First-principles data

| crystal | space group | functional | cell volume per atom [Å^3/atom] |
|---|---|---|---|
| orthorhombic Ir2Sc7S2 | Imm2 | r2SCAN meta-GGA | 19 |
| orthorhombic SnIn2Pd2RhY3 | Amm2 | r2SCAN meta-GGA | 22 |
| orthorhombic Sn3GaIn2 | Cmmm | r2SCAN meta-GGA | 26 |
| rhombohedral Al2Zn15Zr2 | R-3m | r2SCAN meta-GGA | 15 |